We ran optB88-vdW//rev-vdW-DF2 on the reaction Ru(CH2CHCH2)2(cod)* → Ru(cyclo[CCH2CH2CHCHCH2CH2CH])(CH2CHCH2)2* + H* on Ru(0001) (cod: 1,5-cyclooctadiene) (remark: this method puts whole depositions too far uphill) and found that its ΔE<sub>r</sub> (each adsorbed species calculated separately) is -1.92 eV. When the TS3 structure on the aqueous-phase pathway for In–P scission of In(OH)<sub>2</sub>(H<sub>2</sub>O)-PH<sub>2</sub> (a molecular model of InP) by the HF<sub>2</sub>⁻ anion (3 further explicit waters, etchant at 1 mol/L, a path on which the metal first binds the new group; at this point: In-P breaks) is calculated with ωB97M-V/SMD//B3LYP-D4, the In(central)–P(leaving) Wiberg index is 0.11, the central In atomic charge (IAO) is 1.58 e and the charge of the departing P atom in the intrinsic atomic orbital basis is 0.07 e. We ran transition-state theory on r²SCAN+rVV10 on the reaction SiCl2(g) + H* → SiHCl2* (insertion in a surface bond) at a surface Si atom on H-covered Si0.5Ge0.5(001)-2×1, strained to the lattice of Si (−2.0%) (2.36 nm² cell) (remark: not checked against measurements; one random arrangement of the alloy) and found that its log10 k (s⁻¹) for barrier crossing from the adsorbed state, 800 °C is 9.5 and its log10 k (s⁻¹) for barrier crossing from the adsorbed state, 1000 °C is 9.9. When oxygen vacancy (V_O) in amorphous indium gallium zinc oxide with In:Ga:Zn = 10:1:1 (177-atom cell, configuration 7) is calculated with DD-PBE0 + transition-state theory with r²SCAN prefactors (remark: a learned potential made the glass; not checked against measurements; the highest saddle's energy is only estimated; corrected for the glass's own relaxation), the common logarithm of the defect's diffusion coefficient in cm² s⁻¹, charge state +2, 100 °C is -17.6, the common logarithm of the defect's diffusion coefficient in cm² s⁻¹, charge state +2, 200 °C is -14.4, the common logarithm of the defect's diffusion coefficient in cm² s⁻¹, charge state +2, 300 °C is -12.4 and the common logarithm of the defect's diffusion coefficient in cm² s⁻¹, charge state +2, 400 °C is -10.9. When the elementary step MoOI* + * → MoO* + I* on Mo(111) is calculated with harmonic transition-state theory on optB88-vdW//rev-vdW-DF2 (remark: the same calculation in rev-vdW-DF2 missed its lab check on barriers), the log10 of the rate constant of the forward reaction in s⁻¹ at 200 °C is 6.6, the log10 of the rate constant of the forward reaction in s⁻¹ at 300 °C is 7.5, the log10 of the rate constant of the forward reaction in s⁻¹ at 400 °C is 8.2 and the log10 of the backward rate constant in site⁻¹ s⁻¹ at 300 °C and unit coverages is 6.8. When the band of the bend of SiH bonded to three Si (4 modes per cell) at the reacting site after the step Cl* + H* → HCl(g) (at two bonded surface atoms (Si-Cl and Si-H)) on otherwise H-covered Si(110) (1.3 nm² cell) is calculated with DFT-PBEsol (remark: not checked against measurements; the product may have lower forms; rough, from few k-points), the infrared intensity per cell, sum of the two in-plane polarizations is 1100 km/mol. We ran scalar-relativistic LDA on a single gas-phase pair of neutral H and Br atoms (lowest state found, impact parameter b = 0, vs. E<sub>cm</sub>) (remark: not checked against measurements) and found that its closest-approach distance at 1 eV is 0.985 Å, its closest-approach distance at 3 eV is 0.938 Å, its closest-approach distance at 10 eV is 0.830 Å, its closest-approach distance at 30 eV is 0.675 Å, its closest-approach distance at 100 eV is 0.4671 Å and its closest-approach distance at 300 eV is 0.2979 Å. We ran DFT-r2SCAN on N at a vacancy trap on the Os sublattice of AlOs (space group Pm-3m) (N adjacent to 2 Al and 3 Os) and found that its N Bader charge is -1.67 e and its V<sub>Bader</sub>(N) is 11.0 Å³. We ran DLPNO-CCSD(T)/CBS//B3LYP-D4 plus ωB97M-V/SMD solvation on the scission of the Si-N bond of Si(NHSiH<sub>3</sub>)<sub>2</sub>(OH)-NHSiH<sub>3</sub> (a Si3N4 model cluster) by HF<sub>2</sub>⁻ in aqueous solution (extra explicit waters: 3, etchant: 1 M, mechanism: associative) (remark: this method missed its lab check; ωB97M-V's Si-N barriers are far below those from measured etch rates) and found that its ΔG‡(25 °C, largest rise from reactants or any earlier minimum) is 60.8 kJ/mol and its log10 k (Eyring, per bond, k in s⁻¹, 25 °C, 1 M etchant) is 2.1. We ran DFT-r2SCAN on an O atom (bonded to 1 In and 3 Zn; 3.50 Å from the defect) at an O vacancy (charge 0; the missing O was bonded to 1 In and 3 Zn; nearest metals In at 1.5 Å, Zn at 1.8 Å, Zn at 1.9 Å, Zn at 2.6 Å and Zn at 3.0 Å) in amorphous 5:1:6 indium-gallium-zinc oxide (remark: such values missed their lab check; a learned potential made the glass) and found that its ¹⁷O quadrupole coupling constant (C_Q) is -3.41 MHz and its asymmetry parameter of the nuclear quadrupole interaction is 0.67. When amorphous indium-tin-zinc oxide with a cation ratio of In:Sn:Zn = 4:1:1 is calculated with DD-PBE0 (remark: a learned potential made the glass; not checked against measurements), the high-frequency relative permittivity (ε<sub>∞</sub>) is 4.03. We ran transition-state theory on optB88-vdW//r²SCAN+rVV10 on the reaction Ru(EtCp)2 → C14H17Ru* + H* (by C-H scission; Ru(EtCp)2 = bis(ethylcyclopentadienyl)ruthenium) at a full inhibitor layer of 1-hexyne (bound by BuCCH → C6H9* + ½ H2; 6.1 per nm²) on clean Cu(111) surface (1.48 nm² supercell, gas pressure 10 Pa) (remark: not checked against measurements; a surface atom is drawn up, over an unknown barrier; from a constrained structure, not a true saddle; the final products' energy is unknown; with estimated vibrations) and found that its log10 of the net rate per site in s⁻¹ at 150 °C, for this reaction in the absence of competing ones is -45.2, its log10 of the net rate per site in s⁻¹ at 250 °C, for this reaction in the absence of competing ones is -36.6 and its log10 of the net rate per site in s⁻¹ at 350 °C, for this reaction in the absence of competing ones is -30.8. When an unsupported 4.01-nm-thick nanosheet with (111) faces, made of Al<sub>3</sub>Sc (space group Pm-3m) (17 atomic layers thick, [10-1] transport direction, T = 300 K) is calculated with PBEsol on rescaled r²SCAN geometries (remark: not checked against measurements), the Sharvin conductance per width G<sub>Sh</sub>/W at a Fermi-level offset of -0.2 eV is 22.2 G₀/nm, the Sharvin conductance per width G<sub>Sh</sub>/W at a Fermi-level offset of -0.1 eV is 21.3 G₀/nm, the Sharvin conductance per width G<sub>Sh</sub>/W at a Fermi-level offset of +0.1 eV is 19.8 G₀/nm and the Sharvin conductance per width G<sub>Sh</sub>/W at a Fermi-level offset of +0.2 eV is 19.6 G₀/nm. We ran ωB97M-V//r²SCAN+rVV10 on HNMe2 adsorbed on bare wurtzite ZnO(10-10) (associative (non-dissociative) adsorption at 0.75 nm⁻²) and found that its E<sub>ads</sub> (negative for stable adsorption) is -1.71 eV. When the reaction Mo((CH3)3CNH)N* + H* → MoN* + (CH3)3CNH2* on Mo/N-terminated β-Mo2N(001) is calculated with r²SCAN+rVV10//rev-vdW-DF2 (remark: this method puts whole depositions too far uphill), the ΔE<sub>r</sub> (each adsorbed species calculated separately) is 0.96 eV. We ran RPBE//r²SCAN+rVV10 on the reaction HF(g) → F(surface) + 1/2 H2(g) on F-covered Al(111) at a coverage of 3.6 F atoms/nm², starting from the clean surface (0.83 nm^2 surface supercell) (remark: r2SCAN+rVV10 missed its lab check; a rebuilt layer, which a real surface needn't reach) and found that its mean differential reaction energy over the range from zero to this coverage is -1.22 eV. We ran r²SCAN+rVV10 on SiH3(NMe2) adsorbed on bare TiN(111), ending in Ti (associative (non-dissociative) adsorption at 1.08 nm⁻²) (remark: the slab's magnetism is unchecked; the slab's magnetism is probably much exaggerated; at best metastable, as a reacted form is lower in r2SCAN+rVV10) and found that its total Bader charge summed over the adsorbate atoms, net of nuclear charge is -1.33 e, its adsorbate-induced work-function shift, Δφ is -0.70 eV and its unsigned net spin moment of the adsorbate by Hirshfeld population analysis is 0.27 Bohr magnetons. We ran HSE06 ΔSCF on an O atom (bonded to 3 Al at 1.78 to 1.97 Å; 2.4 Å from the defect's centre; 1.6 Å into the amorphous Al2O3 from the interface) at an O vacancy (charge 0; 0.3 Å into the amorphous Al2O3 from the interface) in a stack of amorphous ZrO<sub>2</sub> on an amorphous Al<sub>2</sub>O<sub>3</sub> substrate (remark: atoms' shifts narrowly missed their lab check; one small model of the interface; includes this model's interface dipole) and found that its ΔBE(O 1s) vs. the interior mean of defect-free amorphous ZrO<sub>2</sub> is 1.08 eV. We ran HSE06 on r²SCAN+rVV10 geometries on an M-phase (P21/c) HfO<sub>2</sub> (010) film with 6 layers of metal ions and vacuum on both sides (HCl coverage of 1 per 26 Å² on each side) (remark: not checked against measurements) and found that its surface energy (mean of both faces, relative to the crystal and free HCl at 0 K) is 0.81 J/m², its total energy referenced to the bulk monoclinic (P21/c) crystal and isolated HCl molecules at T = 0 K is 221.3 meV per cation and its adsorption energy per HCl relative to the bare film (negative if favorable) is -1.026 eV. When a surface Ru atom (bonded to 6 Al and 4 Ru, and to O and C of the adsorbate; 0.1 Å above the adsorbate-free surface's top heavy atom; one of 2 alike) beside reacted tricarbonyl(2,3-dimethylbutadiene)ruthenium (split into C8H10O2Ru (on Al and Ru) and CO (on Ru)) on bare, unpassivated (110) RuAl (1.00 nm⁻² coverage) is calculated with PBEsol ΔSCF on r²SCAN+rVV10 geometries (remark: its lab check passed, but had no case like this; its calibration, in a metal, may not carry over; other products may be lower), the Ru 3d5/2 BE (vs. E<sub>F</sub>, one-point calibration to experiment) is 278.88 eV. We ran HSE06-D3(BJ)//r²SCAN+rVV10 on the reaction Y* + 3 F* + SiH4(g) → Y vacancy + YHF2(g) + SiH3F(g) at a top Y atom (originally bonded to 8 F) on YF<sub>3</sub> (010) surface (1.66 nm^2 surface supercell) (remark: r2SCAN+rVV10 missed its lab check on which materials etch) and found that its overall reaction energy, normalized per atom removed is 7.21 eV. We ran HSE06 on r²SCAN geometries on an O atom (bonded to 1 In and 2 Ga; 3.91 Å from the defect) at interstitial H (charge -1; as a hydroxyl; nearest metals Zn at 2.5 Å, In at 2.6 Å, Zn at 2.6 Å, In at 3.0 Å and Zn at 3.0 Å) in reduced-density amorphous InGaZnO<sub>4</sub> (ρ = 4.75 g cm⁻³) (remark: such values missed their lab check; a learned potential made the glass; it may ionize in a larger cell; metals trap two of the electrons, and in HSE06 such forms are almost never as stable as charge +1) and found that its ¹⁷O quadrupole coupling constant (C_Q) is 5.47 MHz. We ran r²SCAN + spin-orbit coupling on Ba<sub>2</sub>Bi<sub>4</sub>Cd<sub>3</sub> (space group Cmce) (after r2SCAN structural relaxation, unit cell with a < c < b) (remark: without dispersion, so weakly bound layers or chains may lie too far apart) and found that its a-axis ρ₀λ figure of merit in the constant-mean-free-path approximation is 20.6 ×10⁻¹⁶ Ω m², its ρ₀λ product along b (constant mean free path approximation) is 182 ×10⁻¹⁶ Ω m², its c-axis ρ₀λ figure of merit in the constant-mean-free-path approximation is 121 ×10⁻¹⁶ Ω m² and its ρ<sub>0λ</sub> from the directionally averaged conductivity in the constant-mean-free-path approximation is 48.2 ×10⁻¹⁶ Ω m². When a Zn atom (bonded to 4 O; 3.24 Å from the defect) at interstitial H (charge -1; as a hydroxyl; nearest metals In at 2.4 Å, In at 2.6 Å, In at 2.6 Å, Ga at 2.7 Å and In at 3.0 Å) in amorphous 5:1:3 indium-gallium-zinc oxide is calculated with DFT-r2SCAN (remark: such values missed their lab check; a learned potential made the glass; the structure isn't a minimum in HSE06; it may ionize in a larger cell; metals trap two of the electrons, and in HSE06 such forms are almost never as stable as charge +1), the ⁶⁷Zn NMR quadrupolar coupling parameter C_Q is 17.5 MHz and the asymmetry parameter of the nuclear quadrupole interaction is 0.73.